First-principles data

With PET-MAD-S 1.6 (machine-learned potential), we obtain for rhombohedral Cs₃TlF₄ (space group No. 160) (ε_biax = +2% in the (0001) plane) an energy relative to the unstrained cell of 1.843 meV/atom and a mean in-plane stress, positive in tension of 0.551 GPa.
With DFT-r2SCAN, we obtain for cubic MgZnGe (space group No. 216) a density of states within about 0.2 eV of the Fermi level of 0.146 states/eV per atom, a Drude plasma energy (mean over directions) of 3.689 eV and a resistivity times mean free path, ρλ (mean over directions) of 30.35 10⁻¹⁶ Ω m².
Calculations on rhombohedral Ge₃Sn₆C (space group No. 160) with DFT-PBEsol yield a volume of 27.2 Å³/atom.
Calculations on tetragonal strontium orthoplumbate (space group No. 139) with DFT-PBEsol yield a mean electron effective mass of 0.40 m_e.
Calculations on tetragonal InGa₆P₇ (space group No. 119) with DFT-HSE06 yield a calculated smallest direct gap of 2.197 eV.
Calculations on tetragonal BaRh₂Sb₂ (space group No. 139) with DFT (LDA) yield a formation energy of -0.63 eV/atom.
Calculations on CdGaSbS (space group R3m) (-1.6% biaxial strain in the (11-20) plane) with DFT-HSE06 yield a strain normal to the (11-20) plane of 1.108 %.
With DFT-HSE06, we obtain for monoclinic GeC₂O₄ (space group No. 15) a calculated smallest direct gap of 4.075 eV.
With DFT-r2SCAN, we obtain for BaCoNiP2 (space group I-4m2) (remark: without LO-TO splitting) a highest zone-center phonon frequency of 354 cm-1.
Calculations on cubic PtPdAl₂ (space group No. 225) with r2SCAN-L yield a volume of 14.4 Å³/atom.
Calculations on B1 yttrium nitride (applied [001]–[110] shear of +2.4%) with SG4 yield an energy relative to the unstrained cell of 3.231 meV/atom and a shear stress of 3.023 GPa.
Calculations on hexagonal Ni₆InSb (space group No. 187) (in the Pd₆InSb lattice) with DFT (LDA) yield a density of states within about 0.2 eV of the Fermi level of 1.255 states/eV per atom.
With DFT-PBEsol, we obtain for orthorhombic In₂NSb (space group No. 26) a volume of 23.5 Å³/atom.
Calculations on monoclinic PbGe₂Te₃ (space group No. 8) with HSE12 yield a calculated smallest direct gap of 1.136 eV.
With DFT-PBEsol, we obtain for In3AlN3As (space group Cm) (remark: without LO-TO splitting) a highest zone-center phonon frequency of 635 cm-1.
With DFT-PBEsol, we obtain for Cs2LiGaCl6 (space group P-3m1) a formation energy of -1.74 eV/atom.